Calculated properties

[r2SCAN+rVV10] cubic perovskite strontium ferrate(IV) (Pm-3m), Cu_Fe defect, 1 in 8 (remark: doubtful): substitution energy E_sub = 3.23 eV
[DFT-LDA] monoclinic SrZrGeO5 (C2/c), Sn_Zr defect, 1 in 4 (remark: doubtful: it includes the strain energy of another functional's geometry): substitution energy E_sub = 5.24 eV
[PET-OMat-S (machine-learned potential)] TiNbCo4Al2 (P-4m2), Zr substituting for Nb, 1 in 4: substitution energy E_sub = -0.40 eV
[r²SCAN] delta-Al3Ni2 (P-3m1), Hg substituting for Al (11-fold site), 1 in 18: substitution energy E_sub = 1.77 eV
[MACE-MPA-0+D3(BJ) (machine-learned potential)] orthorhombic cadmium mercury zinc sulfide (Cd2Hg2ZnS5) (F222), Al_Hg defect, 1 in 6: substitution energy E_sub = -1.87 eV
[r2SCAN+SOC] beta1-trinickel silicide, Pb_Si defect, 1 in 8: substitution energy E_sub = 3.10 eV
[r2SCAN+rVV10] tetragonal lanthanum gold silicide (LaAu6Si2) (P4/mmm), Ga_Si defect, 1 in 8: substitution energy E_sub = -0.21 eV
[SevenNet-0 (machine-learned potential)] orthorhombic V-Pd compound V3Pd4 (Cmmm), Zn_Pd defect (15-fold site), 1 in 16: substitution energy E_sub = -0.01 eV
[r²SCAN] hexagonal yttrium silicide (Y5Si3) (P63/mcm), Ga_Si defect, 1 in 12: substitution energy E_sub = 0.48 eV
[r²SCAN] wolframite-type scandium tantalate, Pt_Sc defect, 1 in 4: substitution energy E_sub = 9.97 eV
[GGA-PBEsol] PtPd2Ni5Si4 (Pm), As substituting for Si (next to 5 Ni, 2 Pd and 2 Pt), 1 in 8: substitution energy E_sub = 1.19 eV
[SOGGA] delta-Pd2Al3 (P-3m1), Lu_Pd defect, 1 in 12: substitution energy E_sub = 3.42 eV